First-principles data

When Cl9Cr2RbTl3 [P-3m1] is calculated with r²SCAN+U+rVV10 shifted to the HSE06 gap, the long-wavelength limit of the optical refractive index n∞ is 2.63, the ε∞ is 6.92, the n(589 nm) is 1.76, the long-wavelength Δn is 1.375, the birefringence at 589 nm is 0.580 and the lowest photon energy with direct absorption coefficient α_dir ≥ 1 μm⁻¹ is 0.52 eV. When BaF7WZn [P21/c] is calculated with r²SCAN+U shifted to the HSE06 gap, the long-wavelength limit of the optical refractive index n∞ is 1.61, the ε∞ is 2.61, the n(589 nm) is 1.63, the long-wavelength Δn is 0.007, the birefringence at 589 nm is 0.007 and the Abbe number (νd) is 61. When FrLiMgPo2 [I-4m2] is calculated with r²SCAN+rVV10 shifted to the HSE06 gap, the long-wavelength limit of the optical refractive index n∞ is 2.40, the ε∞ is 5.76, the n(589 nm) is 2.70, the long-wavelength Δn is 0.005, the birefringence at 589 nm is 0.011 and the lowest photon energy with direct absorption coefficient α_dir ≥ 1 μm⁻¹ is 2.15 eV. We ran r²SCAN+rVV10 shifted to the HSE06 gap on CeCuNaTe3 [Cmcm] and found that its long-wavelength limit of the optical refractive index n∞ is 3.15, its ε∞ is 9.95, its n(589 nm) is 3.11, its long-wavelength Δn is 0.405, its birefringence at 589 nm is 0.055 and its lowest photon energy with direct absorption coefficient α_dir ≥ 1 μm⁻¹ is 1.40 eV.